Simulation summary

TaSbO5 (C2/c) | r²SCAN+SOC | valence-band spin-splitting energy: 0.00 meV | k-linear spin-splitting coefficient of the valence band: 0.00 eV Å | SOC-induced conduction-band spin splitting: 0.00 meV | conduction band spin splitting parameter αc: 0.00 eV Å
LiLa2US6 (#14) | r²SCAN | electron density-of-states effective mass: 6.2 m₀ | CB effective density of states at room temperature: 3.9e+20 per cm³ | energy of the next same-spin conduction band above the lowest conduction band: 0.00 eV | hole DOS effective mass: 23 m₀ | Nv at room temperature: 2.8e+21 per cm³ | splitting between the top valence band and the next same-spin band: 0.00 eV
Na2ScPuSe4 (#10) | r²SCAN+rVV10 shifted to the HSE06 gap | refractive index approximately perpendicular to (001) at a wavelength of 589 nm: 2.47 | refractive index n along [010] at λ = 589 nm: 2.94 | RI at 589 nm (vibration direction 7° from a): 3.19
Pd2AuBi (Fm-3m) | r²SCAN | ε1 at 633 nm: 1.3 | imaginary permittivity ε″ at 633 nm: 21